DFT results

formula; symmetry; expt.; method; formation energy from the elements [eV per atom]
BaCuTeF; P4/nmm; -; r²SCAN+rVV10; -2.16
LaPt; Cmcm; formation enthalpy -199 kJ/mol (298 K, high temperature calorimetry); r²SCAN+D4; -1.25
B10Ba2O17; P-1; -; rVV10; -2.70
I3PbTl; Cmcm; -; MS2; -0.59